tetragonal stannic oxide (P4<sub>2</sub>/mnm), rutile-type, (010)[001] shear, all other stress components relaxed | r2SCAN (remark: on a k-mesh that may miss the band edges) | calculated band gap at 0% shear strain 1.73 eV | calculated band gap at 1.4% shear strain 1.73 eV | calculated band gap at 3.5% shear strain 1.72 eV | calculated band gap at 7% shear strain 1.67 eV | calculated band gap at 10.5% shear strain 1.62 eV | calculated band gap at 14% shear strain 1.57 eV
BaZrO3 (Pm-3m), cubic perovskite structure, in tension along [111], other stresses relaxed | HSE06 on r²SCAN geometries (remark: past the first instability in r2SCAN; on a coarse k-mesh that may miss the band edges) | band gap at the r2SCAN maximum stress 0.54 eV
rhombohedral lithium tantalate (R3c), cleavage along the (10-11) plane, LiNbO<sub>3</sub> structure type, corrugated cleavage plane, 0.60 Å interlock, both surfaces O-terminated | r2SCAN (remark: this cut was chosen for its relaxed work, and a flat one may break fewer bonds; on a k-mesh that may miss the band edges) | calculated bandgap at a rigid opening displacement of 1.05 Å 2.62 eV | calculated bandgap at a rigid opening displacement of 1.4 Å 2.27 eV | calculated bandgap at a rigid opening displacement of 1.9 Å 1.74 eV | calculated bandgap at a rigid opening displacement of 2.6 Å 1.06 eV | calculated bandgap at a rigid opening displacement of 3.6 Å 0.35 eV
trigonal hafnium disulphide (P-3m1), 1T polytype, uniaxial tension along [2-1-10], all other stress components relaxed | HSE06 on r²SCAN+rVV10 geometries (remark: past the first instability in r2SCAN+rVV10; on a coarse k-mesh that may miss the band edges) | band gap at the r2SCAN+rVV10 ideal strength 0.64 eV
ZnO (P63mc), wurtzite structure, in compression along [0001], other stresses relaxed | HSE06 on r²SCAN geometries (remark: on a coarse k-mesh that may miss the band edges) | band gap at the r2SCAN maximum stress 2.65 eV
indium(III) phosphide (F-43m), ordered alloy with boron at a site fraction x = 1/8 on the indium sublattice, In<sub>7</sub>BP<sub>8</sub> (F-43m), uncharged cell, pure shear stress on (111) along [11-2], other stresses zero | r2SCAN (remark: on a coarse k-mesh that may miss the band edges) | HOMO–LUMO gap at the maximum r2SCAN stress (zero if the dopant introduces carriers) 0.20 eV